Simulation summary

TaReSi (P-62m), (10-10) surface, 5.9 Å film by MS1 → work function Φ 4.55 eV
MgFeIr2 (Fm-3m), (110) slab, 4.3-Å-thick slab by DFT-HSE06 (remark: doubtful: it includes the strain energy of another functional's geometry) → specific surface energy 2.21 J m-2
pyrite palladium pernitride (Pa-3), (001) slab, 7.3-Å-thick slab by HISS → electron affinity 4.27 eV
MnAu2Ag6 (C2/m), (100) slab, 11.7-Å-thick slab by DFT (LDA) (remark: doubtful: it includes the strain energy of another functional's geometry) → specific surface energy 1.35 J m-2
PdNiGe (P-62m), (10-10) slab, 10.8-Å-thick slab by DFT-r2SCAN → specific surface energy 1.61 J m-2
Pd9Au2Ag (P4/mmm), point defect In_Au, dopant: In, 25% by N12 → density of states within about 0.4 eV of the Fermi energy 1.039 states/eV per atom
MoFePtNi (I-4m2), (100) surface, 3.6 Å film by DFT-r2SCAN (remark: doubtful) → specific surface energy 2.47 J m-2
CaScSe2 (R-3m) by DFT (LDA) → density of states within about 0.2 eV of the Fermi energy 0.495 states/eV per atom, average electron speed at the Fermi level 4.605 10⁵ m/s
Co5NiCu2 (Pmm2), neutral Co-on-Cu antisite (next to 10 Co and 2 Cu), 32-atom cell by DFT-r2SCAN → density of states within about 0.4 eV of the Fermi energy 0.842 states/eV per atom, spin polarization P close to the Fermi level -66.58 %, total magnetic moment per cell 41.31 μB, largest atomic spin magnetic moment 1.949 μB
Cd2Zn4SeTe5 (P3m1), neutral Te vacancy (site 2 of 5), 36-atom cell, from the pure elements by r2SCAN+D3(BJ) → energy of formation 3.46 eV
Sr-hardystonite (strontium zinc silicate), point defect Sb_Zn, 1 of 4 replaced by DFT (LDA) → total magnetic moment per cell 1 μB, largest atomic spin magnetic moment 0.588 μB
Ba2Ag2NiO2Se2 (I4/mmm), point defect Sb_Se, 1 of 8 replaced by DFT (LDA) → density of states within about 0.4 eV of the Fermi energy 0.639 states/eV per atom, spin polarization P close to the Fermi level -47.65 %, total magnetic moment per cell 4.815 μB, largest atomic spin magnetic moment 1.107 μB